Simulation summary

When NiRh3Ir3 in P63/m is calculated with r²SCAN+SOC, the magnetic anisotropy constant is 2.79 MJ/m³, the magnetic anisotropy energy is 1.7 meV per magnetic atom, the magnetic anisotropy field is 28 T, the magnetic hardness parameter is 7.60 and the bound on the energy product is 12 kJ/m³.
We ran r²SCAN+SOC on Li5VO(PO4)2 in No. 72 and found that its magnetic anisotropy constant is 0.037 MJ/m³ and its magnetic anisotropy energy is 0.038 meV per magnetic atom.
When La2Co2In in No. 65 is calculated with r²SCAN+SOC, the magnetic anisotropy constant is 0.011 MJ/m³ and the magnetic anisotropy energy is 0.0043 meV per magnetic atom.
When Y2MnIr4Si3 in No. 115 is calculated with r²SCAN+SOC, the magnetic anisotropy constant is 0.54 MJ/m³ and the magnetic anisotropy energy is 0.57 meV per magnetic atom.
When Sc4Co3 in No. 166 is calculated with r²SCAN+SOC, the magnetic anisotropy constant is 0.0021 MJ/m³ and the magnetic anisotropy energy is 0.0005 meV per magnetic atom.
When Y2CoPt4Ge3 in No. 115 is calculated with r²SCAN+SOC, the magnetic anisotropy constant is -0.092 MJ/m³ and the magnetic anisotropy energy is -0.10 meV per magnetic atom.
When PaVO4 in No. 65 is calculated with r²SCAN+SOC, the magnetic anisotropy constant is 0.070 MJ/m³ and the magnetic anisotropy energy is 0.034 meV per magnetic atom.
When Co6AlSi in No. 123 is calculated with r²SCAN+SOC, the magnetic anisotropy constant is 0.16 MJ/m³, the magnetic anisotropy energy is 0.015 meV per magnetic atom, the magnetic anisotropy field is 0.33 T, the magnetic hardness parameter is 0.37 and the bound on the energy product is 231 kJ/m³.
We ran r²SCAN+SOC on BaMnMoO6 in P312 and found that its magnetic anisotropy constant is -0.012 MJ/m³ and its magnetic anisotropy energy is -0.0097 meV per magnetic atom.
We ran r²SCAN+SOC on Zr2Fe2Ga in No. 127 and found that its magnetic anisotropy constant is -0.13 MJ/m³ and its magnetic anisotropy energy is -0.034 meV per magnetic atom.
When Co5ZnGe3 in P63/mcm is calculated with r²SCAN+SOC, the magnetic anisotropy constant is 0.72 MJ/m³, the magnetic anisotropy energy is 0.095 meV per magnetic atom, the magnetic anisotropy field is 3.6 T, the magnetic hardness parameter is 1.87 and the bound on the energy product is 51 kJ/m³.
When TiV2O4 in No. 227 is calculated with r²SCAN+SOC, the magnetic anisotropy constant is 0.058 MJ/m³ and the magnetic anisotropy energy is 0.014 meV per magnetic atom.
When Sc2Co17 in No. 166 is calculated with r²SCAN+SOC, the magnetic anisotropy constant is -0.10 MJ/m³ and the magnetic anisotropy energy is -0.0088 meV per magnetic atom.
When HfMn2Pt5 in No. 139 is calculated with r²SCAN+SOC, the magnetic anisotropy constant is 0.76 MJ/m³ and the magnetic anisotropy energy is 0.29 meV per magnetic atom.
When MnFeSi2 in No. 123 is calculated with r²SCAN+SOC, the magnetic anisotropy constant is -0.051 MJ/m³ and the magnetic anisotropy energy is -0.013 meV per magnetic atom.
When GaVO3 in No. 63 is calculated with r²SCAN+SOC, the magnetic anisotropy constant is 0.0093 MJ/m³ and the magnetic anisotropy energy is 0.0029 meV per magnetic atom.